hexagonal TiMoCo6 (No. 187) | MACE-MPA-0 (machine-learned potential) | mean atomic volume: 11.6 Å³ per atom
CuGa2Te4 (Fmm2) | MACE-MPA-0 (machine-learned potential) | mean atomic volume: 30.3 Å³ per atom
monoclinic PdCu2Sn4 (No. 12) | DFT-HSE06 | ΔEf: -0.19 eV per atom
orthorhombic TaPt2Pd (No. 59), +1.6% (001) biaxial strain, out-of-plane dimension fixed | DFT-r2SCAN | N(E) within ~0.2 eV of EF: 0.427 states/eV per atom | strain-induced change in total energy: 14.43 meV atom⁻¹ | average in-plane stress (σxx + σyy)/2 (tensile > 0): 8.871 GPa
ZnBe4SeTe4 (Imm2) | PET-OMat-S (machine-learned potential) | shear modulus (VRH average): 36.00 GPa | E_VRH: 88.82 GPa | Poisson's ratio (Voigt–Reuss–Hill average): 0.234 | longitudinal sound speed in the polycrystalline material: 4.545 km s⁻¹ | speed of sound (shear waves, polycrystal): 2.679 km s⁻¹ | Debye temperature from elastic constants: 311.4 K
Pb2Cd6Se7S (Cm), on the lattice of Pb2Sn6Se7S | DFT-HSE06 | theoretical minimum direct band gap: 1.392 eV
tetragonal Y4Hf3 (No. 139) | DFT-r2SCAN | a: 3.284 angstrom | cell length c: 36.12 angstrom | density: 7.597 g/cc | mean nearest-neighbour distance: 3.228 angstrom | minimum first-shell coordination distance d_min of Hf: 3.088 angstrom | longest center-to-vertex distance in the Hf coordination polyhedron: 3.471 angstrom
monoclinic Nb2O5 (diniobium pentoxide) (No. 12) | DFT-HSE06 | a: 8.447 angstrom | length of lattice vector b: 6.668 angstrom | cell length c: 5.717 angstrom | density: 3.573 g/cc | mean nearest-neighbour distance: 1.843 angstrom | angle β between the conventional lattice vectors a and c: 129.9 degrees; vs expt.: Nb2O5 (phase not stated): density 4.47 g/cm³ (given as specific gravity)
monoclinic Na3TaF8 (sodium octafluorotantalate) (No. 15), pressure: 2 GPa | HSE03 | theoretical energy band gap: 6.85 eV
Co4Ga3Pb (R-3m) | DFT-r2SCAN | ΔEf: 0.12 eV per atom
monoclinic Cs2RbTl3I6 (No. 12) | DFT-HSE06 | mean atomic volume: 50.7 Å³ per atom
BaAg2As2 (I4/mmm), +1.6% uniaxial strain along [001], other dimensions held | DFT-PBEsol | N(E) within ~0.2 eV of EF: 0.405 states/eV per atom | strain-induced change in total energy: 1.485 meV atom⁻¹ | uniaxial stress σ (positive in tension): 1.426 GPa